DFT results

We ran r²SCAN molecular dynamics on the recoil ejection of Br from the surface of initially clean Cu(110) with 2.8 Br atoms added per nm² (kick along the outward normal to the Br atom, which has 2 Br-Cu bonds to the surface and is outermost, 0.72 nm² cell at 0 K, one trajectory after a recoil of 3.941 eV) and found that its strongest attractive force pulling the bromine atom back towards the surface is 1.96 eV/Å, its outward z-displacement of Br at max. force is 0.69 Å, its polar emission angle as the Br comes clear of the surface is 3 °, its lateral translational energy of Br upon detachment from the surface is 0.00 eV, its kinetic energy Ek of the slab as the bromine atom comes free of the surface is 0.17 eV and its max atomic displacement (slab atoms, at the time of Br escape) is 0.22 Å.